{"formula": "L12 Pd3Mn", "sg": "Pm-3m, no. 221", "xc": "revTPSS", "energy of formation [eV per atom]": -0.24}
{"formula": "Ba3CaMg2", "sg": "P4/mmm", "xc": "SCAN", "remark": "doubtful: it includes the strain energy of another functional's geometry", "energy of formation [eV per atom]": -0.02}
{"formula": "tetragonal HfNb3CN3", "sg": "P4mm, no. 99", "xc": "DFT (r2SCAN)", "energy of formation [eV per atom]": -1.20}
{"formula": "tetragonal Mg2PbH6", "sg": "P4/mmm, no. 123", "xc": "DFT-PBEsol", "energy of formation [eV per atom]": 0.07}